Calculated properties

amorphous SiO2 slab bearing 4.1 OH per square nanometer of surface, band of the O-H stretch of hydrogen-bonded OH bonded to Hf and Si (one mode per cell) at the reacting site after the step O-H* + HfCl4 → O-HfCl3* + HCl, 1.5 nm² cell
functional: DFT-PBEsol
remark: one small patch, and a learned potential made the glass; the product may have lower forms
mean length of the stretching bonds: 0.996 Å

bare Si(100), with buckled dimers (p(2×2)), band of the symmetric C-H stretch of CH3 bonded to Si (3 modes per cell) at the reacting site after the step SiMe3Cl → SiMe3* + Cl*, 1.2 nm² cell
functional: r²SCAN+rVV10
remark: the product may have lower forms
mean length of the stretching bonds: 1.094 Å
Cartesian force constant between the bond's two atoms (along the bond): 29.9 eV/Å²